Calculated properties

[DFT-r2SCAN] GaAl4As3Bi2 (R3m): frequency of the lowest Γ-point optical mode (negative values denote imaginary frequencies) = 29.55 cm-1, lattice thermal conductivity at 300 K, averaged over x, y and z = 18.38 W/m·K, 300 K lattice thermal conductivity (LTC) transverse to the c axis = 23.36 W/m·K, directionally averaged lattice thermal conductivity at 300 K without isotope scattering = 18.42 W/m·K
[PET-OMat-S (machine-learned potential)] Ge3As4 (I-43d, cubic): frequency of the lowest Γ-point optical mode (negative values denote imaginary frequencies) = 14.87 cm-1
[DFT-PBEsol] Mn2CoSn (F-43m), +2% biaxial strain in the (111) plane, other dimensions held (remark: doubtful): frequency of the lowest Γ-point optical mode (negative values denote imaginary frequencies) = 173.8 cm-1
[SevenNet-l3i5 (machine-learned potential)] AgZnAsSe4 (I-4, tetragonal): frequency of the lowest Γ-point optical mode (negative values denote imaginary frequencies) = 39.00 cm-1
[DFT-r2SCAN] ScSi2 (P6/mmm): frequency of the lowest Γ-point optical mode (negative values denote imaginary frequencies) = 139.8 cm-1
[DFT-r2SCAN] WMnAl (I4mm, tetragonal), same cell size and shape as CrMnAl: frequency of the lowest Γ-point optical mode (negative values denote imaginary frequencies) = 272.9 cm-1
[DFT-r2SCAN] Al5NP4 (R3m): frequency of the lowest Γ-point optical mode (negative values denote imaginary frequencies) = 77.48 cm-1
[rev-vdW-DF2] h-boron nitride, +1% uniaxial deformation along [11-20]: frequency of the lowest Γ-point optical mode (negative values denote imaginary frequencies) = 48.81 cm-1, 300 K lattice thermal conductivity (LTC) transverse to the c axis = 403.4 W/m·K; vs experimental value: unstrained BN (hexagonal, P63/mmc): thermal conductivity 390 W/(m K) (in the basal plane, 298 K, bulk)
[SevenNet-l3i5 (machine-learned potential)] LaYCN2O2 (P3m1, trigonal), 15 GPa: frequency of the lowest Γ-point optical mode (negative values denote imaginary frequencies) = 92.71 cm-1
[DFT-PBEsol] ZrAuGa (P63mc, hexagonal): frequency of the lowest Γ-point optical mode (negative values denote imaginary frequencies) = 84.58 cm-1, phonon-induced electrical resistivity parallel to the basal plane at 300 K = 36.98 μΩ·cm, phonon-limited resistivity along the c axis at 300 K = 60.75 μΩ·cm, electron-phonon coupling strength λ = 0.237, mean free path of electrons at 300 K = 10.84 nm
[PET-OMat-S (machine-learned potential)] Cd3Hg3S2Se4 (P-3m1, trigonal): frequency of the lowest Γ-point optical mode (negative values denote imaginary frequencies) = -72.84 cm-1
[DFT-PBEsol] WVSiN (Pmm2, orthorhombic): frequency of the lowest Γ-point optical mode (negative values denote imaginary frequencies) = 132.6 cm-1, electron-phonon coupling strength λ = 0.522, mean free path of electrons at 300 K = 4.023 nm
[HISS] VPt2Ag (P4/mmm, tetragonal): frequency of the lowest Γ-point optical mode (negative values denote imaginary frequencies) = 79.08 cm-1
[DFT-r2SCAN] TeO3 (tellurium trioxide) (R-3c, rhombohedral), (11-20)-plane biaxial strain: -3%: frequency of the lowest Γ-point optical mode (negative values denote imaginary frequencies) = 223.8 cm-1, mean electronic dielectric constant ε_∞ = 4.409, orientationally averaged refractive index in the long-wavelength limit = 2.100
[DFT-r2SCAN] ordered MgS0.4Se0.4Te0.2 (R3m, rhombohedral): frequency of the lowest Γ-point optical mode (negative values denote imaginary frequencies) = 33.42 cm-1
[PET-OMAD-S (machine-learned potential)] PtAg3 (P63/mmc, hexagonal): frequency of the lowest Γ-point optical mode (negative values denote imaginary frequencies) = 72.91 cm-1